r2SCAN+rVV10 run on Bi₂In₄S₉(001) [P2₁/m]/GaAs(110) [F4̄3m] interface finished: work of separation W_sep = 1.00 J m⁻², shortest distance across the interface = 2.31 angstrom, interfacial dipole energy = 0.0864 eV
r2SCAN+rVV10 run on In(101) [I4/mmm]/SrTl(100) [Pm3̄m] interface, lattice match 4 finished: work of separation W_sep = 1.33 J m⁻², shortest distance across the interface = 3.35 angstrom, Φ(In) − Φ(SrTl) = 1.32 eV
r2SCAN+rVV10 run on Ag(111) [Fm3̄m]/Tb₂O₂Te(101) [I4/mmm] interface, lattice match 4 (remark: this method failed a lab check: work of separation) finished: work of separation W_sep = 0.864 J m⁻²
r2SCAN+rVV10 run on KDyS₂(101̄1) [R3̄m]/CuGaS₂(110) [I4̄2d] interface finished: work of separation W_sep = 0.386 J m⁻², shortest distance across the interface = 2.28 angstrom, interfacial dipole energy = -1.40 eV
r2SCAN+rVV10 run on YGa₂(0001) [P6/mmm]/W(110) [Im3̄m] interface, lattice match 2 finished: work of separation W_sep = 3.84 J m⁻², shortest distance across the interface = 2.54 angstrom, Φ(YGa₂) − Φ(W) = -0.0548 eV
r2SCAN+rVV10 run on GaP(110) [F4̄3m]/Sb₂S₃(100) [Pnma] interface finished: work of separation W_sep = 0.354 J m⁻², shortest distance across the interface = 2.47 angstrom, interfacial dipole energy = 0.733 eV
r2SCAN+rVV10 run on MoC(112̄0) [P6̄m2]/B(101̄1) [R3̄m] interface (remark: this method failed a lab check: work of separation) finished: work of separation W_sep = 4.31 J m⁻²
r2SCAN+rVV10 run on R-3m CuInO2(11-20) on F-43m AlAs(100) finished: work of separation W_sep = 1.75 J m⁻², shortest distance across the interface = 1.77 angstrom, interfacial dipole energy = -1.10 eV